Calculated properties

According to r2SCAN+rVV10, a gain peak (mostly the scissor of NH2 bonded to Ge) in the infrared difference spectrum (after less before, reacting groups only, field normal to the surface, 20 cm-1 line width) of the step NH3(g) → NH2* + H* (at the two atoms of one dimer (bare Ge and bare Ge)) on (001) face of silicon (2×1 structure, rest of the surface covered with H) (cell area 2.4 nm²) (remark: not checked against measurements; this method's intensities are noisy on Si and Ge, and weak ones by twofold or more; the product may have lower forms) has an IR intensity increase ΔI per cell, as one line of the same peak height of 3.7 km/mol.

According to r2SCAN+rVV10, a gain peak (mostly the O-H stretch of OH bonded to Si; the lower in wavenumber of 2 such) in the infrared difference spectrum (after less before, reacting groups only, field normal to the surface, 20 cm-1 line width) of the step O-Hf(C5H5)(NMe2)2* → O-HfH(C5H5)(NMe2)* + MeN=CH2 (earlier: HfCp(NMe2)3 binds at O-H and loses NMe2 as HNMe2) on OH-terminated α-cristobalite SiO2(101) with 4.9 single Si-OH groups per nm² (cell area 1.6 nm²) (remark: not checked against measurements; the product may have lower forms) has an IR intensity increase ΔI per cell, as one line of the same peak height of 43 km/mol.